At the PBEsol level, Cs₂AgScCl₆ (P4/mmm) (biaxially strained by +1.5% in the (001) plane) shows a cell volume per atom of 28.9 Å³ per atom.

At the PBEsol level, ScGa3O6 (P-3m1) shows an electron band mass of 0.30 m0.

According to rSCAN, an ultrathin sheet of CdSeMoO₆ (under an in-plane biaxial strain of +1.5%) has a valence band maximum below the vacuum level of 8.91 eV.

In experiments on unstrained BN (cubic, F-43m), the band gap is 6.0 eV (uncertainty 0.5 eV, X-ray emission spectra). At the PBE level, c-boron nitride (biaxially strained by -1% in the (001) plane) shows a computed band gap Eg of 4.35 eV.